RbCdPO4 in P21/m, at 300 K | DFT-r2SCAN | phonon frequency at 50% of cumulative κ_lat (grain size 100 nm) 42 cm-1 | phonon frequency at 90% of cumulative κ_lat (grain size 100 nm) 175 cm-1
ThSrBr₆ in Pmma | DFT-HSE06 | high-frequency dielectric constant ε_∞ 4.02 | RI 2.01 | birefringence 0.124 | optical reflectivity at photon energies below E_g 0.112 | electronic contribution to the polarizability 28.5 Å³ per formula unit
Pt₃Li₄Si in R32, n-type conduction | r2SCAN + SOC (remark: The undoped crystal's own electrons and holes change the coefficient by 10 μV/K or more up to 10²¹ per cm³ at 300 K, up to 10²¹ at 600 K and up to 10²¹ at 900 K, and the second set's often at heavier doping and lower temperature too. Those values, of which some even have their sign reversed, hang on the overlap, and on giving electrons and holes the same relaxation time. HSE06 gives these bands no gap) | S (900 K, doping 1e+18 cm⁻³) 2 uV/K | S (900 K, doping 1e+19 cm⁻³) 2 uV/K | S (900 K, doping 1e+20 cm⁻³) 2 uV/K | S (900 K, doping 1e+21 cm⁻³) 1 uV/K
RuCo in Pmma, T = 600 K | DFT-r2SCAN (remark: metallic, and in good metals electrons carry most of the heat; the lattice part leaves out scattering by electrons, so may be too high) | κ_lat 9.2 W/m-K | κ_L (isotopically pure) 9.6 W/m-K | lattice contribution to the thermal conductivity with 100 nm grains 7.9 W/m-K | phonon thermal diffusivity 2.8 mm²/s | volumetric specific heat at constant volume 3.35 MJ/(m³ K) | anharmonic phonon linewidth as a percentage of phonon frequency (weighted by heat capacity) 1.2